DFT results

| Crystal | Case | Functional | Remark | Quadrupole coupling C_Q of ¹¹⁵In [MHz] | Field-gradient asymmetry η |
|---|---|---|---|---|---|
| amorphous InGaZnO4 | In atom (neighbours O at 2.07, 2.11, 2.25, 2.26, 2.27 and 2.29 Å; nearest metal Zn at 3.09 Å; 3.21 Å from the defect) at interstitial H (charge +1; as a hydroxyl; nearest metals Zn at 2.5 Å, In at 2.6 Å, Ga at 3.0 Å, In at 3.0 Å and In at 3.2 Å) | HSE06 on r2SCAN geometries | such values missed their lab check, which had only other elements; a learned potential made the glass; includes a lasting rearrangement of the glass | -249 | 0.67 |